Within RPA@r2SCAN, trigonal NaRhS₂ (P3̄m1, #164) is found to have a formation energy from the elements of -0.97 eV atom⁻¹.